When Pd5Ni (P-62m) is calculated with HSEsol, the V/N is 14.1 Å^3/atom.
We ran DFT-r2SCAN on Ag9NTe3 (Pm-3m) and found that its V/N is 21.1 Å^3/atom.